Simulation summary

r2SCAN, fully quasi-harmonic run on cubic calcium lead telluride CaPb3Te4 (Pm-3m) finished: mean linear thermal expansion coefficient at 300 K within the full quasi-harmonic approximation (r2SCAN) = 25.1 10⁻⁶/K
r2SCAN, fully quasi-harmonic run on rhombohedral barium hexafluorogermanate (R-3m) finished: mean linear thermal expansion coefficient at 300 K within the full quasi-harmonic approximation (r2SCAN) = 23.6 10⁻⁶/K
r2SCAN run on orthorhombic La-Ir-Al compound La2Ir3Al9 (Cmcm) finished: mean linear thermal expansion coefficient at 300 K within the full quasi-harmonic approximation (r2SCAN) = 9.3 10⁻⁶/K, fraction of the positive contribution to thermal expansion canceled by modes with negative Grüneisen parameters at 300 K (r2SCAN) = 0.0 %
r2SCAN run on monoclinic Nd3GdB4O12 (Pm) finished: mean linear thermal expansion coefficient at 300 K within the full quasi-harmonic approximation (r2SCAN) = 14.4 10⁻⁶/K, fraction of the positive contribution to thermal expansion canceled by modes with negative Grüneisen parameters at 300 K (r2SCAN) = 0.0 %
r2SCAN run on Pa2MoOs3Al8 (Cmcm) finished: mean linear thermal expansion coefficient at 300 K within the full quasi-harmonic approximation (r2SCAN) = 7.5 10⁻⁶/K, fraction of the positive contribution to thermal expansion canceled by modes with negative Grüneisen parameters at 300 K (r2SCAN) = 0.0 %
r2SCAN run on hexagonal Mo2Ti3Si3C (P6_3/mcm) finished: mean linear thermal expansion coefficient at 300 K within the full quasi-harmonic approximation (r2SCAN) = 6.9 10⁻⁶/K, r²SCAN percentage of the remaining modes' thermal expansion offset at 300 K by modes that stiffen with increasing volume = 0.0 %
r2SCAN run on monoclinic niobium cobalt boride Nb5Co3B10 (C2/m) finished: mean linear thermal expansion coefficient at 300 K within the full quasi-harmonic approximation (r2SCAN) = 5.9 10⁻⁶/K, fraction of the positive contribution to thermal expansion canceled by modes with negative Grüneisen parameters at 300 K (r2SCAN) = 0.0 %
r2SCAN run on Cu2BeSiS4 (I-42m) finished: mean linear thermal expansion coefficient at 300 K within the full quasi-harmonic approximation (r2SCAN) = 9.2 10⁻⁶/K, fraction of the positive contribution to thermal expansion canceled by modes with negative Grüneisen parameters at 300 K (r2SCAN) = 1 %
r2SCAN run on tetragonal BeSr2Si2O7 (P-42_1m) finished: mean linear thermal expansion coefficient at 300 K within the full quasi-harmonic approximation (r2SCAN) = 7.5 10⁻⁶/K, fraction of the positive contribution to thermal expansion canceled by modes with negative Grüneisen parameters at 300 K (r2SCAN) = 0.0 %
r2SCAN, fully quasi-harmonic run on cubic Ti-W-Re compound TiWRe2 (Fm-3m) finished: mean linear thermal expansion coefficient at 300 K within the full quasi-harmonic approximation (r2SCAN) = 4.9 10⁻⁶/K
r2SCAN run on KMgBO3 (P213) finished: mean linear thermal expansion coefficient at 300 K within the full quasi-harmonic approximation (r2SCAN) = 18.7 10⁻⁶/K, fraction of the positive contribution to thermal expansion canceled by modes with negative Grüneisen parameters at 300 K (r2SCAN) = 0.0 %
r2SCAN run on orthorhombic barium holmium oxide BaHo2O4 (Pnma) finished: mean linear thermal expansion coefficient at 300 K within the full quasi-harmonic approximation (r2SCAN) = 9.7 10⁻⁶/K, fraction of the positive contribution to thermal expansion canceled by modes with negative Grüneisen parameters at 300 K (r2SCAN) = 0.0 %
r2SCAN, fully quasi-harmonic run on tetragonal lithium scandium hafnium nitride LiScHf2N4 (I-4m2) finished: mean linear thermal expansion coefficient at 300 K within the full quasi-harmonic approximation (r2SCAN) = 12.1 10⁻⁶/K
r2SCAN run on hexagonal Er-Mg-Ga compound ErMgGa (P-62m) finished: mean linear thermal expansion coefficient at 300 K within the full quasi-harmonic approximation (r2SCAN) = 13.8 10⁻⁶/K, fraction of the positive contribution to thermal expansion canceled by modes with negative Grüneisen parameters at 300 K (r2SCAN) = 0.0 %, adiabatic temperature rise per unit pressure at 300 K from r2SCAN = 6.5 K/GPa
r2SCAN, fully quasi-harmonic run on cubic Ti-Mo-Re compound TiMoRe2 (Fm-3m) finished: mean linear thermal expansion coefficient at 300 K within the full quasi-harmonic approximation (r2SCAN) = 5.1 10⁻⁶/K
r2SCAN run on LaRu4P12 (Im-3) finished: mean linear thermal expansion coefficient at 300 K within the full quasi-harmonic approximation (r2SCAN) = 6.9 10⁻⁶/K, r²SCAN percentage of the remaining modes' thermal expansion offset at 300 K by modes that stiffen with increasing volume = 0.0 %